First-principles data

Formula	System	Theory	Result
the transition state of the gas-phase protolysis PtCl2(CO)2 + CH3CH(CH3)OH → Pt(CH3CH(CH3)O)Cl(CO)2 + HCl	singlet path, step 2 of 2	ωB97X-D3(BJ)	Pt-Cl distance (bond that the reaction breaks) 3.67 Å; Pt-Cl Mayer bond order (bond that the reaction breaks) 0.09; H-O distance (bond that the reaction breaks) 1.51 Å; H-O Mayer bond order (bond that the reaction breaks) 0.14; Pt-O distance (bond that the reaction forms) 2.01 Å; Pt-O Mayer bond order (bond that the reaction forms) 0.60
the transition state of the gas-phase silylation PtCl2(CO)2 + Si2H6 → Pt(SiH3)Cl(CO)2 + SiH3Cl	singlet path, step 2 of 2	ωB97X-D3(BJ)	Pt-Cl distance (bond that the reaction breaks) 2.57 Å; Pt-Cl Mayer bond order (bond that the reaction breaks) 0.27; Si-Si distance (bond that the reaction breaks) 3.33 Å; Si-Si Mayer bond order (bond that the reaction breaks) 0.11; Pt-Si distance (bond that the reaction forms) 2.36 Å; Pt-Si Mayer bond order (bond that the reaction forms) 0.85
gaseous PtCl(CO)2	name: dicarbonylchloroplatinum	ωB97X-D3(BJ)	Pt-Cl distance 2.270 Å; shortest Pt-C distance (center to ligand) 1.902 Å; longest Pt-C distance (center to ligand) 1.944 Å; C-Pt-C angle 98 degrees; smallest C-Pt-Cl angle 107 degrees; largest C-Pt-Cl angle 155 degrees
exchange reaction PtCl₂(CO)₂(g) + AlH₃(g) → PtHCl(CO)₂(g) + AlH₂Cl(g)	-	ωB97X-D3(BJ)	Pt-Cl distance (reacting bond in the first reactant) 2.28 Å; Pt-Cl Mayer bond order (reacting bond in the first reactant) 0.81; Hirshfeld charge on the Pt in the first reactant 0.33 e; Al-H distance (reacting bond in the second reactant) 1.59 Å; Al-H Mayer bond order (reacting bond in the second reactant) 0.95; Hirshfeld charge on the Al in the second reactant 0.49 e
exchange reaction PtCl₂(CO)₂(g) + Si₂H₆(g) → PtHCl(CO)₂(g) + SiH₃SiH₂Cl(g)	-	ωB97X-D3(BJ)	Pt-Cl distance (reacting bond in the first reactant) 2.28 Å; Pt-Cl Mayer bond order (reacting bond in the first reactant) 0.81; Hirshfeld charge on the Pt in the first reactant 0.33 e; Si-H distance (reacting bond in the second reactant) 1.49 Å; Si-H Mayer bond order (reacting bond in the second reactant) 0.95; Hirshfeld charge on the Si at the reaction site in the second reactant 0.2 e
gas-phase ligand exchange Pt(MeCp)(CH3)3 + AlCl3 → Pt(MeCp)(CH3)2Cl + Al(CH3)Cl2	-	ωB97X-D3(BJ)	Pt-Cl distance (new bond in the first product) 2.32 Å; Pt-Cl Mayer bond order (new bond in the first product) 0.79; Hirshfeld charge on the Pt in the first product 0.49 e; Al-C distance (new bond in the second product) 1.93 Å; Al-C Mayer bond order (new bond in the second product) 1.13; Hirshfeld charge on the Al in the second product 0.56 e
pre-reaction complex of the gas-phase insertion PtCl₂(CO)₂ + SiH₂ → Pt(SiH₂Cl)Cl(CO)₂	singlet	ωB97X-D3(BJ)	Pt-Cl distance (bond that the reaction breaks) 2.34 Å; Pt-Cl Mayer bond order (bond that the reaction breaks) 0.59; Pt-Si distance (bond that the reaction forms) 3.16 Å; Pt-Si Mayer bond order (bond that the reaction forms) 0.13; Si-Cl distance (bond that the reaction forms) 2.39 Å; Si-Cl Mayer bond order (bond that the reaction forms) 0.57
gas-phase silylation reaction PtCl₂(CO)₂ + SiH₂Cl₂ → Pt(SiHCl₂)Cl(CO)₂ + HCl	-	ωB97X-D3(BJ)	Pt-Cl distance (reacting bond in the first reactant) 2.28 Å; Pt-Cl Mayer bond order (reacting bond in the first reactant) 0.81; Hirshfeld charge on the Pt in the first reactant 0.33 e; H-Si distance (reacting bond in the second reactant) 1.47 Å; H-Si Mayer bond order (reacting bond in the second reactant) 0.94
the reactant complex of the gas-phase abstraction PtCl2(CO)2 + SiCl3 → PtCl(CO)2 + SiCl4	doublet	ωB97X-D3(BJ)	Pt-Cl distance (bond that the reaction breaks) 2.45 Å; Pt-Cl Mayer bond order (bond that the reaction breaks) 0.67; Si-Cl distance (bond that the reaction forms) 3.06 Å; Si-Cl Mayer bond order (bond that the reaction forms) 0.13